First-principles data

compound; system; theory; remark; result
gas-phase ligand exchange between ReF6 and BH3 to form ReHF5 and BH2F; -; ωB97X-D3(BJ); -; "Re-H bond length in the first product (bond formed by the reaction) 1.64 angstrom; first-product Mayer bond order for the newly created Re–H bond 0.95; Hirshfeld charge q(Re) in the first product 0.83 e; newly formed B–F bond distance in product 2 1.32 angstrom; B-F Mayer BO (bond formed, product 2) 1.21; q(B) (Hirshfeld, second product) 0.26 e"
clean cubic TaN(100) in a distorted geometry; "surface Ta atom (bonded to 5 N, and to Cl of the adsorbate; 0.7 Å below the adsorbate-free surface's top heavy atom; one of 2 alike) beside intact adsorbed TiCl4, adsorbed at a surface density of 0.65 × 10¹⁴ per cm²"; RPBE ΔSCF on r2SCAN+rVV10 geometries; "its lab check passed, but had no case like this; the thin slab distorts; the surface is metastable, as it has a lower form; the slab is probably too thin, so it may be 0.4 eV off"; Ta 4f7/2 chemical shift referenced to the substrate's own Ta 4f7/2 line 0.03 eV